Calculated properties

According to r2SCAN, HfPtCo2Ni2 (Imm2) (1 + 1 superlattice) has an electronic density of states near the Fermi level (within about 0.4 eV) of 0.829 states/eV per atom, a spin polarization ratio near the Fermi energy of -56.54 % and a maximum spin magnetic moment on a single atom of 1.672 μ_B.

According to WC, B19 WIr (Pmma) has an electronic density of states near the Fermi level (within about 0.4 eV) of 0.641 states/eV per atom.

At the LDA level, Pd4Ag2AlGa (Pmmm) (1 + 1 superlattice) shows an electronic density of states near the Fermi level (within about 0.4 eV) of 0.297 states/eV per atom.

At the r2SCAN level, HfZrB (P2/m) (1 + 1 superlattice) shows an electronic density of states near the Fermi level (within about 0.4 eV) of 0.561 states/eV per atom.

At the HSE06 level, Nb2Al3Pt3 (Pmmn) (2 + 2 superlattice) shows an electronic density of states near the Fermi level (within about 0.4 eV) of 0.456 states/eV per atom.

According to TPSS, Zr2NbVC2N2 (P2/m) (2 + 2 superlattice) has an electronic density of states near the Fermi level (within about 0.4 eV) of 0.425 states/eV per atom.

At the r2SCAN level, Ru2SiGe (R-3m) (4 + 4 superlattice) shows an electronic density of states near the Fermi level (within about 0.4 eV) of 0.190 states/eV per atom.

At the PBEsol level, PtCu3 (Pm-3m) shows an electronic density of states near the Fermi level (within about 0.4 eV) of 0.489 states/eV per atom.

According to WC, MoPdPt (Cmme) (2 + 2 superlattice) has an electronic density of states near the Fermi level (within about 0.4 eV) of 0.754 states/eV per atom.

According to PBEsol, NiPtAu2Ag4 (Pc) (2 + 2 superlattice) has an electronic density of states near the Fermi level (within about 0.4 eV) of 0.564 states/eV per atom, a spin polarization ratio near the Fermi energy of -16.46 % and a maximum spin magnetic moment on a single atom of 0.307 μ_B.

According to r²SCAN+D3(BJ), niobium(IV) sulfide (NbS2) (P6_3mc) has an electronic density of states near the Fermi level (within about 0.4 eV) of 0.517 states/eV per atom.

At the WC level, Y2CrFeIn (Pmmm) (1 + 1 superlattice) shows an electronic density of states near the Fermi level (within about 0.4 eV) of 0.975 states/eV per atom.

At the PBEsol level, TiB (Cmcm) shows an electronic density of states near the Fermi level (within about 0.4 eV) of 0.575 states/eV per atom.

At the LDA level, AgAuAl2 (Pm) (1 + 1 superlattice) shows an electronic density of states near the Fermi level (within about 0.4 eV) of 0.232 states/eV per atom.

At the TASK level, Fe2Co4AlGa (P4/mmm) (1 + 1 superlattice) shows an electronic density of states near the Fermi level (within about 0.4 eV) of 0.476 states/eV per atom, a spin polarization ratio near the Fermi energy of -29.88 % and a maximum spin magnetic moment on a single atom of 3.075 μ_B.

At the rev-vdW-DF2 level, SrPt2Ge (R-3m) shows an electronic density of states near the Fermi level (within about 0.4 eV) of 0.438 states/eV per atom.

At the PBEsol level, In2Al2N3P (R3m) shows an electronic density of states near the Fermi level (within about 0.4 eV) of 0.190 states/eV per atom.

According to HISS, CaPd2SnSi (I4mm) (remark: doubtful: it relaxed to a cell whose proportions differ from the given one's by over 8%) has an electronic density of states near the Fermi level (within about 0.4 eV) of 0.375 states/eV per atom.

According to HSE06+D3(BJ), Zr2Sn2S4Se3Te (P3m1) (2 + 2 superlattice) has an electronic density of states near the Fermi level (within about 0.4 eV) of 0.139 states/eV per atom.

At the PBEsol level, VCr2 (I4/mmm) shows an electronic density of states near the Fermi level (within about 0.4 eV) of 0.620 states/eV per atom.

At the r2SCAN level, CdTeSe2 (C2/m) shows an electronic density of states near the Fermi level (within about 0.4 eV) of 0.137 states/eV per atom.

At the r2SCAN level, NbPt3 (I4/mmm) shows an electronic density of states near the Fermi level (within about 0.4 eV) of 0.510 states/eV per atom.

According to SG4, ScZrP2 (R-3m) has an electronic density of states near the Fermi level (within about 0.4 eV) of 0.352 states/eV per atom.

At the v2-sregTM level, WCo4Cu (F-43m) shows an electronic density of states near the Fermi level (within about 0.4 eV) of 1.222 states/eV per atom.